Calculated properties

HfAl3 (space group Fmmm)
functional: DFT (PBE)
density of states N(E) averaged over approximately EF ± 0.4 eV: 0.303 states/eV per atom

ordered Ta0.5Nb0.5C (space group P-6m2)
functional: DFT (PBE)
lattice parameter a: 3.051 Å
cell length c: 5.754 Å
mass per unit volume: 10.67 g/cm³
average nearest-neighbor distance: 2.273 Å
minimum atomic pair distance r_min: 2.272 Å

hexagonal La2O3, (0001) facet, 6.0 Å thick
functional: DFT-LDA
electron affinity: 2.1 eV
expt.: La2O3 (P-3m1): electron affinity = 1.9 eV

MoP2 (space group Cmc21), (010) facet, 5.6 Å thick
functional: vdW-DF2
WF: 4.9 eV

In4Sn (space group C2/m)
functional: DFT (PBE)
density of states N(E) averaged over approximately EF ± 0.2 eV: 0.454 states/eV per atom

B2 IrAl (space group Pm-3m), (110) facet, 12.7 Å thick
functional: r2SCAN meta-GGA
density of states N(E) averaged over approximately EF ± 0.2 eV: 0.258 states/eV per atom

TiSi (space group Cmmm), point defect V_Ti^{0}, 32-atom simulation cell, +0.8% equibiaxial strain parallel to (010)
functional: DFT (PBEsol)
average outward relaxation of the first-neighbor shell around the defect: -0.062 Å
maximum host-atom displacement: 0.155 Å

tetragonal HfO2, (100) facet, 5.4 Å thick
functional: HSE06@PBE
theoretical band gap Eg: 4.3 eV
expt.: bulk HfO2 (phase not stated): band gap = 6.0 eV

Hf8BN3O4 (space group R-3m)
functional: AM05
density of states N(E) averaged over approximately EF ± 0.4 eV: 0.321 states/eV per atom

SiGe3 (space group P-4m2)
functional: SevenNet-l3i5 (machine-learned potential)
highest Γ-point phonon frequency of the simulation cell: 338.6 1/cm
enthalpy of mixing ΔH_mix with respect to pure Fd-3m silicon and Fd-3m germanium: 2.127 meV per atom

ordered Ga0.5Al0.5Sb (space group R3m)
functional: DFT (PBE)
remark: doubtful: it includes the strain energy of another functional's geometry
E_form: -0.1 eV atom⁻¹

GeSc2Se2Te2 (space group Imm2), (100) facet, 5.7 Å thick
functional: rVV10
remark: doubtful: it includes the strain energy of another functional's geometry
E_surf: 0.3 J/m2

Cu2S (space group P43212), (001) surface, 10.4 Å film
functional: HSE06 hybrid DFT
theoretical band gap Eg: 2.2 eV
expt.: bulk Cu2S (γ): band gap = 1.26 eV (80 K, indirect, converted from CdS, transmission and reflection)

Fe3C2 (space group I4/mmm), (110) facet, 4.0 Å thick
functional: DFT (PBE)
average nearest-neighbor distance: 1.892 Å
slab thickness between the outermost nuclei: 2.170 Å
minimum atomic pair distance r_min: 1.879 Å

MgCd2Zn2Te5 (space group R3m), (11-20) facet, 8.9 Å thick
functional: DFT-LDA
ionization energy: 5.5 eV

PdNi (space group C2/m), point defect Pd_Ni^{0} (next to 7 Ni and 5 Pd), 24 atoms/cell
functional: DFT (PBEsol)
density of states N(E) averaged over approximately EF ± 0.4 eV: 1.429 states/eV per atom
spin polarisation in the vicinity of the Fermi level: -55.09 %
net μ_spin per cell: 12.26 Bohr magnetons
highest spin magnetic moment among all atomic sites: 0.842 Bohr magnetons